Computed values

first transition state in the aqueous cleavage of the Si-N bond of SiF2-NH in the ring SiF2NH(SiH2NH) (a cluster model of silicon nitride) by water (helped by H3PO4), 3 further explicit waters, etchant at 1 mol/L, associative path; at this point: Si-O forms
functional: ωB97M-V/SMD//B3LYP-D4
WBI(Si–N_leaving): 0.75
IAO net charge q(Si) of the central atom: 1.90 e
IAO atomic charge on the departing N atom: -1.21 e
Wiberg bond order of the Si–O bond being formed: 0.19

the third transition state in the aqueous cleavage of the Si-N bond of Si(NHSiH3)(NH2)2-NHSiH3 (a cluster model of silicon nitride) by H2PO4⁻, 3 further explicit waters, etchant at 1 mol/L, associative path; at this point: Si-N breaks
functional: ωB97M-V/SMD//B3LYP-D4
WBI(Si–N_leaving): 0.14
IAO net charge q(Si) of the central atom: 1.78 e
IAO atomic charge on the departing N atom: -1.00 e

second intermediate in the aqueous cleavage of the Si-N bond of Si(NH2)F2-NHSiH3 (a cluster model of silicon nitride) by HO2⁻ (keeping its O-O bond), 3 further explicit waters, etchant at 1 mol/L, associative path; at this point: adduct
functional: ωB97M-V/SMD//B3LYP-D4
WBI(Si–N_leaving): 0.74
IAO net charge q(Si) of the central atom: 1.89 e
IAO atomic charge on the departing N atom: -1.19 e
Si-O Wiberg bond order (new bond): 0.73

the second transition state in the aqueous cleavage of the Si-N bond of Si(NH2)(OH)2-N(SiH3)2 (a cluster model of silicon nitride) by HF with H3PO4, 3 further explicit waters, etchant at 1 mol/L, its parts already together, associative path; at this point: H transfer
functional: ωB97M-V/SMD//B3LYP-D4
WBI(Si–N_leaving): 0.56
IAO net charge q(Si) of the central atom: 1.86 e
IAO atomic charge on the departing N atom: -1.24 e

the first intermediate in the aqueous cleavage of the Si-N bond of Si(NHSiH3)2(NH2)-NHSiH3 (a cluster model of silicon nitride) by OH⁻ with N(CH3)4⁺, 3 further explicit waters, etchant at 1 mol/L, its parts already together, associative path; at this point: adduct
functional: ωB97M-V/SMD//B3LYP-D4
WBI(Si–N_leaving): 0.72
IAO net charge q(Si) of the central atom: 1.68 e
IAO atomic charge on the departing N atom: -1.16 e
Si-O Wiberg bond order (new bond): 0.47

TS2 of H2O attack on the Si–N bond in aqueous solution, Si(OH)3–NHSi(NH2)3 Si3N4 model cluster, 3 further explicit waters, in pure water, associative path; at this point: H transfer
functional: ωB97M-V/SMD//B3LYP-D4
WBI(Si–N_leaving): 0.46
IAO net charge q(Si) of the central atom: 1.83 e
IAO atomic charge on the departing N atom: -1.06 e

second intermediate species in Si–N bond rupture via NH3 attack on Si(NH2)3-NH2 (a molecular model of silicon nitride) in water, 3 further explicit waters, etchant at 1 mol/L, associative path; at this point: adduct
functional: ωB97M-V/SMD//B3LYP-D4
WBI(Si–N_leaving): 0.47
IAO net charge q(Si) of the central atom: 1.68 e
IAO atomic charge on the departing N atom: -0.78 e

third intermediate along the aqueous H3PO4 etching pathway of SiCN, modeled as Si-N bond cleavage in the SiF3-NHSi(CH3)3 cluster, 3 further explicit waters, etchant at 1 mol/L, associative path; at this point: adduct
functional: ωB97M-V/SMD//B3LYP-D4
WBI(Si–N_leaving): 0.48
IAO net charge q(Si) of the central atom: 1.93 e
IAO atomic charge on the departing N atom: -0.92 e

first transition state in the aqueous cleavage of the Si-N bond of Si(OH)3-N(SiH3)2 (a cluster model of silicon nitride) by acetic acid, 3 further explicit waters, etchant at 1 mol/L, associative path; at this point: Si-O forms
functional: ωB97M-V/SMD//B3LYP-D4
WBI(Si–N_leaving): 0.56
IAO net charge q(Si) of the central atom: 1.86 e
IAO atomic charge on the departing N atom: -1.12 e
Wiberg bond order of the Si–O bond being formed: 0.07

the first transition state in the aqueous cleavage of the Si-N bond of SiF3-NHSiH3 (a cluster model of silicon nitride) by acid hydrolysis with H3O⁺, 2 further explicit waters, etchant at 1 mol/L, associative path; at this point: Si-O forms
functional: ωB97M-V/SMD//B3LYP-D4
WBI(Si–N_leaving): 0.80
IAO net charge q(Si) of the central atom: 2.08 e
IAO atomic charge on the departing N atom: -1.20 e
Wiberg bond order of the Si–O bond being formed: 0.05

fifth intermediate in the aqueous cleavage of the Si-N bond of Si(NHSiH3)(NH2)2-NH2 (a cluster model of silicon nitride) by HF with HCl, 3 further explicit waters, etchant at 1 mol/L, its parts already together, associative path; at this point: adduct
functional: ωB97M-V/SMD//B3LYP-D4
WBI(Si–N_leaving): 0.49
IAO net charge q(Si) of the central atom: 1.76 e
IAO atomic charge on the departing N atom: -0.78 e
Si-O Wiberg bond order (new bond): 0.75

TS2 for Si–N bond cleavage in Si(NHSiH3)(OH)2–NHSiH3 (silicon nitride cluster model) by H2F3⁻ in water, 3 further explicit waters, etchant at 1 mol/L, associative path; at this point: Si-N breaks
functional: ωB97M-V/SMD//B3LYP-D4
WBI(Si–N_leaving): 0.08
IAO net charge q(Si) of the central atom: 1.92 e
IAO atomic charge on the departing N atom: -1.01 e